Computed values

Compound & Case & Functional & Remark & Result \\
\hline
CH3CH2I_ads on molybdenum (110) & - & r²SCAN+rVV10//rev-vdW-DF2 & the same calculation in rev-vdW-DF2 missed its lab check & adsorption energy (negative if bound) -1.55 eV; formation energy (against CH4(g), HI(g) and H2(g)) -0.17 eV \\
bare Pt(111) surface & reaction Ru(tmm)(CO)3 → Ru(tmm)(CO)2* + CO* (Ru(tmm)(CO)3 = tricarbonyl(trimethylenemethane)ruthenium) at a full inhibitor layer of ethanol (bound by EtOH → C2H5O* + ½ H2; 4.2 per nm²), lateral cell area 1.67 nm², under 10 Pa of gas & transition-state theory on optB88-vdW//r²SCAN+rVV10 & not checked against measurements; from a constrained structure, not a true saddle; the reference layer relaxed to a lower form; the top may be a constrained point on the way into the layer; with estimated vibrations & log10 of the rate constant of the reaction from the adsorbed state in s⁻¹ (250 °C) -12.4 \\
gaseous SnMe3I & name: iodotrimethyltin & PBE0-D3(BJ)//ωB97X-D3(BJ) & not checked against measurements & vertical ionization energy 8.77 eV; adiabatic ionization energy 8.55 eV; adiabatic electron affinity 0.54 eV \\
clean GaN(10-10) & reaction B(C2H5)3(g) → B(C2H5)2* + C2H5* (dissociative adsorption; B(C2H5)2 goes to the N atom and C2H5 to the Ga atom) at two bonded surface atoms (bare Ga and bare N), 1.32 nm² cell & r²SCAN+rVV10 & - & length of the new B-N bond in the product 1.47 Å; length of the new C-Ga bond in the product 1.97 Å \\